Calculated properties

bare a-Al$_{2}$O$_{3}$, C atom (bonded to 3 H and Al, and to Al of the surface) of intact adsorbed AlMe3, adsorption density 0.90 nm⁻²
functional: r²SCAN+rVV10
remark: one small patch, and a learned potential made the glass; at best metastable, as a reacted form is lower
shortest bond length C-H: 1.09 Å
longest bond length C-H: 1.10 Å
bond length C-Al: 2.26 Å
bond length C-Al (to the surface): 2.05 Å
height above the adsorbate-free surface's top heavy atom: 1.8 Å

amorphous Ta2O5 with 4.7 OH per nm², C atom (in C9H24N3Zr; bonded to 3 H and N; one of 3 alike) of the adsorbed product of the step O-H* + Zr(NEtMe)4 → O-Zr(NEtMe)3* + HNEtMe, coverage 0.79 per nm²
functional: r²SCAN+rVV10
remark: one small patch, and a learned potential made the glass; the surface is metastable, as it has a lower form; the product may have lower forms
shortest bond length C-H: 1.09 Å
longest bond length C-H: 1.10 Å
bond length C-N: 1.45 Å
height above the adsorbate-free surface's top heavy atom: 1.8 Å

α-cristobalite SiO2(101) with 4.9 single silanols per nm², C atom (in C2H7NOSb; bonded to 3 H and N; C-N 1.47 Å) of the adsorbed product of the step O-Sb(NMe2)2* + H2O → O-Sb(NMe2)(OH)* + HNMe2 (earlier: Sb(NMe2)3 binds at O-H and loses NMe2 as HNMe2), coverage 0.61 per nm²
functional: r²SCAN+rVV10
remark: the product may have lower forms
shortest bond length C-H: 1.09 Å
longest bond length C-H: 1.10 Å
height above the adsorbate-free surface's top heavy atom: 3.0 Å

bare GaAs(110) surface, C atom (bonded to 3 H and C) of intact adsorbed Pt(MeCp)Me3, adsorption density 0.74 nm⁻²
functional: r²SCAN+rVV10
remark: partly dissociated, with a bond stretched by over 18%
shortest bond length C-H: 1.09 Å
longest bond length C-H: 1.10 Å
bond length C-C: 1.49 Å
height above the adsorbate-free surface's top heavy atom: 2.8 Å

Si$_{3}$N$_{4}$(0001) (β phase, NH$_{2}$: 6.0 nm⁻², NH: 6.0 nm⁻²), C atom (in C4H12N2Si; bonded to 3 H and N; one of 3 alike) of the adsorbed product of the step N-SiH(NMe2)2* + H → N-SiH(NMe2)(NMeCH2)* + H2 (earlier: SiH(NMe2)3 binds at N-H and loses NMe2 as HNMe2), adsorption density 0.67 nm⁻²
functional: r²SCAN+rVV10
remark: the product may have lower forms
shortest bond length C-H: 1.09 Å
longest bond length C-H: 1.10 Å
bond length C-N: 1.45 Å
height above the adsorbate-free surface's top heavy atom: 4.0 Å

θ-TaN(0001), with a full layer of NH in the places of the next N, C atom (in C6H18HfN3; bonded to 3 H and N; one of 6 alike) of the adsorbed product of the step N-H* + Hf(NMe2)4 → N-Hf(NMe2)3* + HNMe2, coverage 1.12 per nm²
functional: r²SCAN+rVV10
remark: an idealized termination; the program warned about the relaxation's electronic state; the product may have lower forms
shortest bond length C-H: 1.09 Å
longest bond length C-H: 1.11 Å
bond length C-N: 1.45 Å
height above the adsorbate-free surface's top heavy atom: 3.5 Å

bare MgO(100) surface, C atom (bonded to 2 H, N and C; one of 4 alike) of intact adsorbed Hf(NEtMe)4, adsorption density 0.71 nm⁻²
functional: r²SCAN+rVV10
shortest bond length C-H: 1.09 Å
longest bond length C-H: 1.10 Å
bond length C-N: 1.47 Å
bond length C-C: 1.53 Å
height above the adsorbate-free surface's top heavy atom: 3.4 Å

(10$\bar{1}$0)-oriented AlN whose outermost Al atoms each carry one NH$_{2}$ and whose outermost N atoms each carry one H, C atom (bonded to 3 H and Al; C-Al 2.00 Å; one of 2 alike) of intact adsorbed AlMe3, adsorption density 1.08 nm⁻²
functional: r²SCAN+rVV10
shortest bond length C-H: 1.09 Å
longest bond length C-H: 1.10 Å
height above the adsorbate-free surface's top heavy atom: 1.7 Å

hydroxylated monoclinic ZrO2(001), with 7.5 bridging OH per nm², C atom (in C6H17HfN2O; bonded to 3 H and N; one of 2 alike) of the adsorbed product of the step O-Hf(NEtMe)3* + H2O → O-Hf(NEtMe)2(OH)* + HNEtMe (earlier: Hf(NEtMe)4 binds at O-H and loses NEtMe as HNEtMe), coverage 0.93 per nm²
functional: r²SCAN+rVV10
remark: the product may have lower forms
shortest bond length C-H: 1.09 Å
longest bond length C-H: 1.10 Å
bond length C-N: 1.45 Å
height above the adsorbate-free surface's top heavy atom: 3.8 Å

clean Cu(111), C atom (bonded to 3 H and C) of intact adsorbed HNEtMe, adsorption density 1.14 nm⁻²
functional: r²SCAN+rVV10
shortest bond length C-H: 1.09 Å
longest bond length C-H: 1.10 Å
bond length C-C: 1.51 Å
height above the adsorbate-free surface's top heavy atom: 3.2 Å

bare wurtzite ZnO(10-10), C atom (in C4H13N2Si; bonded to 3 H and N; one of 4 alike) of the adsorbed product of the step SiH(NMe2)3 → SiH(NMe2)2* + NMe2*, coverage 0.75 per nm²
functional: r²SCAN+rVV10
remark: the product may have lower forms
shortest bond length C-H: 1.09 Å
longest bond length C-H: 1.10 Å
bond length C-N: 1.46 Å
height above the adsorbate-free surface's top heavy atom: 3.7 Å

clean Ru(0001), C atom (bonded to 3 H and C; one of 4 alike) of intact adsorbed Zr(NEtMe)4, adsorption density 0.63 nm⁻²
functional: r²SCAN+rVV10
shortest bond length C-H: 1.09 Å
longest bond length C-H: 1.10 Å
bond length C-C: 1.51 Å
height above the adsorbate-free surface's top heavy atom: 3.2 Å